## Li2TaNbO6 (R-3, rhombohedral), biaxially strained by -4.5% in the (0001) plane
DFT (PBEsol) results
lattice constant a: 4.934 Å
lattice constant c: 14.19 Å
density: 6.391 g/cm³
mean distance to the nearest neighbour: 1.912 Å
shortest distance from Li to its first shell of neighbours: 1.898 Å
longest distance from Li to its first shell of neighbours: 1.898 Å

## WMoS2Se2 (Cm), -0.75% biaxial strain in the (100) plane
r²SCAN+D3(BJ) results
lattice constant a: 12.93 Å
lattice constant b: 3.212 Å
lattice constant c: 11.12 Å
density: 7.294 g/cm³
mean distance to the nearest neighbour: 2.436 Å
shortest distance from S to its first shell of neighbours: 2.385 Å